DFT results

Compound; Space group; Case; Theory; Remark; Result
LuAuH2F2; R3m; -; PBE+D3(BJ); doubtful; average nearest-neighbour interatomic distance 2.014 angstrom
Co3Ru2PtSi3; Amm2; on the lattice of Pd3Ru2PtSi3; DFT (PBEsol); -; "average nearest-neighbour interatomic distance 2.394 angstrom; average first-shell bond length around the Co site 2.670 angstrom"
Lu2O2S; P-3m1; in the La2O2S lattice; DFT (PBE); -; "average nearest-neighbour interatomic distance 2.434 angstrom; ⟨d_NN⟩ (Lu site, 4-fold coordination) 2.378 angstrom"
HfTeO4; Cmmm; -; DFT (PBE); doubtful; "average nearest-neighbour interatomic distance 2.116 angstrom; ⟨d_NN⟩ (Hf site, 6-fold coordination) 2.106 angstrom"
In2Si2O7; C2/m; (100) in-plane biaxial strain of +3%, no out-of-plane cell relaxation; DFT (LDA); -; "average nearest-neighbour interatomic distance 1.741 angstrom; shortest bond length from In to its first coordination sphere 2.147 angstrom; longest In bond length in the first coordination shell 2.246 angstrom"
TiVCl6; P-31m; uniaxial ε_[0001] = +1.6%, ε_⊥ = 0; PBE+D3(BJ); -; "average nearest-neighbour interatomic distance 2.382 angstrom; shortest bond length from Ti to its first coordination sphere 2.380 angstrom; longest Ti bond length in the first coordination shell 2.380 angstrom"
W3Ta3PtAg; Pmmm; (001) in-plane biaxial strain of -2.25%, no out-of-plane cell relaxation; DFT (r2SCAN); -; "average nearest-neighbour interatomic distance 2.733 angstrom; shortest bond length from Pt to its first coordination sphere 2.734 angstrom; longest Pt bond length in the first coordination shell 3.356 angstrom"
ordered FeS0.5Te0.5; -; 2D slab, ΔL/L_0 = +4.8% along the in-plane direction orthogonal to a shortest lattice vector, other dimensions clamped; DFT (PBEsol); doubtful; "average nearest-neighbour interatomic distance 2.207 angstrom; out-of-plane distance between the outermost atoms 3.199 angstrom; shortest bond length from S to its first coordination sphere 2.125 angstrom; longest S bond length in the first coordination shell 2.148 angstrom"
ordered Sc0.5In0.25Al0.25N; C2/m; sheared by +4.5% between the [100] and [010] axes; DFT (PBE); -; "average nearest-neighbour interatomic distance 2.143 angstrom; shortest bond length from Sc to its first coordination sphere 2.155 angstrom; longest Sc bond length in the first coordination shell 2.333 angstrom"
Ti2HfO5; Cm; (001) in-plane biaxial strain of +2.4%, no out-of-plane cell relaxation; DFT (PBEsol); -; "average nearest-neighbour interatomic distance 1.998 angstrom; shortest bond length from O to its first coordination sphere 1.842 angstrom; longest O bond length in the first coordination shell 2.233 angstrom"
ordered W0.5Mo0.5S2; -; 2D slab, in-plane ε_xx = ε_yy = +0.75%; DFT (PBE); -; "average nearest-neighbour interatomic distance 2.419 angstrom; out-of-plane distance between the outermost atoms 3.118 angstrom; shortest bond length from W to its first coordination sphere 2.415 angstrom; longest W bond length in the first coordination shell 2.423 angstrom"
Bi3SbTe6; -; 2D slab, in-plane ε_xx = ε_yy = -2.4%; DFT (PBEsol); -; "average nearest-neighbour interatomic distance 3.018 angstrom; out-of-plane distance between the outermost atoms 7.677 angstrom; shortest bond length from Sb to its first coordination sphere 2.926 angstrom; longest Sb bond length in the first coordination shell 3.175 angstrom"
ordered Ge0.5Si0.5O2; I-4; -1% (001) biaxial strain; DFT (PBEsol); doubtful; average nearest-neighbour interatomic distance 1.661 angstrom
ordered Sn0.5Si0.5C; P-4m2; uniaxial ε_[100] = +1.6%, ε_⊥ = 0; DFT (PBE); -; "average nearest-neighbour interatomic distance 2.005 angstrom; shortest bond length from Si to its first coordination sphere 1.946 angstrom; longest Si bond length in the first coordination shell 1.963 angstrom"
CsBr; Fm-3m; in the CsCl lattice; DFT (r2SCAN); -; "average nearest-neighbour interatomic distance 3.501 angstrom; ⟨d_NN⟩ (Br site, 6-fold coordination) 3.501 angstrom"
ordered CdS0.25Se0.25Te0.5; Pm; uniaxial ε_[010] = +1%, ε_⊥ = 0; DFT (PBE); -; "average nearest-neighbour interatomic distance 2.676 angstrom; shortest bond length from Te to its first coordination sphere 2.806 angstrom; longest Te bond length in the first coordination shell 2.866 angstrom"
TiTaVSi6; P2; +2% biaxial strain in the (100) plane, other dimensions held; DFT (r2SCAN); -; "average nearest-neighbour interatomic distance 2.558 angstrom; shortest bond length from Si to its first coordination sphere 2.529 angstrom; longest Si bond length in the first coordination shell 3.293 angstrom"
ordered Ge0.5Si2.5N4; Pm; (010) in-plane biaxial strain of +1%, no out-of-plane cell relaxation; DFT (PBEsol); -; "average nearest-neighbour interatomic distance 1.753 angstrom; shortest bond length from Si to its first coordination sphere 1.732 angstrom; longest Si bond length in the first coordination shell 1.771 angstrom"
TiO2(B); C2/m; uniaxial ε_[010] = +3.6%, ε_⊥ = 0; DFT (PBE); -; "average nearest-neighbour interatomic distance 1.890 angstrom; shortest bond length from O to its first coordination sphere 1.785 angstrom; longest O bond length in the first coordination shell 2.157 angstrom"
SnTiO4; P-3m1; -; DFT (PBEsol); doubtful; average nearest-neighbour interatomic distance 1.831 angstrom
ordered W0.5Mo0.5O3; Pm; sheared by +1.5% between the [100] and [010] axes; rev-vdW-DF2; -; "average nearest-neighbour interatomic distance 1.787 angstrom; shortest bond length from W to its first coordination sphere 1.713 angstrom; longest W bond length in the first coordination shell 2.037 angstrom"
ScBiO2S; I4mm; in the ScBiO2Se lattice; DFT (PBEsol); -; "average nearest-neighbour interatomic distance 2.355 angstrom; ⟨d_NN⟩ (S site, 12-fold coordination) 3.223 angstrom"
Zr2MoRu3Si3; Amm2; uniaxial ε_[100] = +2%, ε_⊥ = 0; DFT (r2SCAN); -; "average nearest-neighbour interatomic distance 2.540 angstrom; shortest bond length from Si to its first coordination sphere 2.416 angstrom; longest Si bond length in the first coordination shell 2.811 angstrom"
BO2N; Pmm2; in the BC2N lattice; DFT (PBEsol); -; "average nearest-neighbour interatomic distance 1.415 angstrom; ⟨d_NN⟩ (O site, 4-fold coordination) 1.721 angstrom"
Cu6PtGa; P4/mmm; (110) in-plane biaxial strain of -3%, no out-of-plane cell relaxation; DFT (PBE); -; "average nearest-neighbour interatomic distance 2.551 angstrom; shortest bond length from Pt to its first coordination sphere 2.579 angstrom; longest Pt bond length in the first coordination shell 2.659 angstrom"
ordered Al0.75Sc0.25N; P-43m; uniaxial ε_[110] = +1.6%, ε_⊥ = 0; DFT (PBE); -; "average nearest-neighbour interatomic distance 1.954 angstrom; shortest bond length from N to its first coordination sphere 1.936 angstrom; longest N bond length in the first coordination shell 2.076 angstrom"
ScSbSe2Te; -; 2D slab; DFT (PBEsol); -; "average nearest-neighbour interatomic distance 2.733 angstrom; out-of-plane distance between the outermost atoms 6.849 angstrom; cell length a 3.984 angstrom; b lattice parameter 6.991 angstrom; ⟨d_NN⟩ (Sc site, 6-fold coordination) 2.826 angstrom"
ordered HgSe0.4Te0.6; R3m; (001) in-plane biaxial strain of +3%, no out-of-plane cell relaxation; DFT (PBE); -; "average nearest-neighbour interatomic distance 2.821 angstrom; shortest bond length from Te to its first coordination sphere 2.893 angstrom; longest Te bond length in the first coordination shell 2.913 angstrom"
GeSe; Pnma; in the GeS lattice; rev-vdW-DF2; -; "average nearest-neighbour interatomic distance 2.552 angstrom; ⟨d_NN⟩ (Se site, 3-fold coordination) 2.563 angstrom"
CdMn3Te4; P-3m1; uniaxial ε_[11-20] = +3%, ε_⊥ = 0; DFT (PBE); not the ground state; "average nearest-neighbour interatomic distance 2.896 angstrom; shortest bond length from Mn to its first coordination sphere 2.856 angstrom; longest Mn bond length in the first coordination shell 2.967 angstrom"
ordered Sn0.5Ge0.5Sb2Te4; -; 2D slab, ΔL/L_0 = +1.6% along the in-plane direction orthogonal to a shortest lattice vector, other dimensions clamped; DFT (PBE); -; "average nearest-neighbour interatomic distance 3.004 angstrom; out-of-plane distance between the outermost atoms 11.25 angstrom; shortest bond length from Ge to its first coordination sphere 2.821 angstrom; longest Ge bond length in the first coordination shell 2.842 angstrom"
ordered AsBrCl0.5I1.5; -; 2D slab; DFT (PBE); -; "average nearest-neighbour interatomic distance 2.685 angstrom; out-of-plane distance between the outermost atoms 3.518 angstrom; cell length a 7.045 angstrom; b lattice parameter 12.05 angstrom; ⟨d_NN⟩ (As site, 6-fold coordination) 2.768 angstrom"